Within r2SCAN, a (10-1)-oriented surface of Y6BSe3S2 (C2/m) (terminated by Y over Y4BSe3S2) is found to have a work function of 2.59 eV. The (01-12) surface of Sm2Co5Ga2 (R-3m) (ending in Ga over 2 Co) was studied in r2SCAN, where its work function equals 3.85 eV. Within r2SCAN, a (010)-oriented surface of V3SiC (Cmcm) (terminated by half a plane of Si over 2 V) is found to have a work function of 4.78 eV. A (110)-oriented surface of Sr2Mn3As2O2 (I4/mmm) (terminated by MnO2 (out of Mn2O2) over Sr2MnAs2) was studied in r2SCAN, where its work function equals 3.72 eV.